Computed values

At the DFT-HSE06 level, Rh incorporated on the Ti site in Ti0.3333O0.6667 glass (mean across sites) (remark: this method missed its lab check; a learned potential made the glass; only 2 of 6 sites gave a value) shows a -1 → -2 charge transition level above the valence band top, atoms fixed in the relaxed structure of charge state -1 of 3.88 eV, a vertical trap depth below the conduction band edge for q = -1 → -2 of 0.37 eV, a -2 → -3 charge transition level above the valence band top, atoms fixed in the relaxed structure of charge state -2 of 4.15 eV and a vertical trap depth below the conduction band edge for q = -2 → -3 of 0.06 eV. At the r2SCAN+rVV10 level, Si91O9 glass (mass density 2.335 g cm⁻³) (remark: a learned potential made the glass) shows a cell pressure of 0.3 GPa. At the DFT-r2SCAN level, non-crystalline Fe70B18P7Ta5 (remark: a learned potential made the glass) shows a vibrational specific heat (harmonic, T = 500 K) of 0.450 J g⁻¹ K⁻¹ and a vibrational specific heat (harmonic, T = 600 K) of 0.458 J g⁻¹ K⁻¹. According to r2SCAN+rVV10, SiO2-MgO glass (35 mol% MgO, balance SiO2) (remark: a learned potential made the glass) has a Cahill-Pohl lower limit to the thermal conductivity at 300 K of 1.1 W m⁻¹ K⁻¹, a Cahill-Pohl minimum thermal conductivity at high temperature of 1.3 W m⁻¹ K⁻¹, a longitudinal wave velocity of 6.18 km/s and a shear-wave velocity V_S of 3.57 km/s. At the DFT-r2SCAN level, Ge45Se29Te15Sb11 glass (remark: a learned potential made the glass) shows a static dielectric constant ε_0 of 27.155. According to r2SCAN+rVV10, Hf0.58Sr0.42O0.87N0.47 glass (remark: a learned potential made the glass) has a mean Z*_Hf of 4.16 e, a mean Z*_N of -2.90 e, a mean Z*_O of -2.43 e and a mean Z*_Sr of 2.54 e. According to r2SCAN+rVV10, Si0.75Al0.25O0.8N0.71 glass (remark: a learned potential made the glass; this method failed its lab check; its conductivities tend to be low) has an Allen–Feldman κ at 600 K of 1.52 W m⁻¹ K⁻¹. At the r2SCAN+rVV10 level, Al2O3-SiO2 glass (48.5 mol% SiO2, balance Al2O3) (remark: a learned potential made the glass) shows a dens. of 2.846 g/cm³, a Young's modulus E of 117.810 GPa, a cation coordination number (mean) of 4.345, an average bond length d_avg of 1.754 angstrom and a formation energy E_f of -3.091 eV atom⁻¹.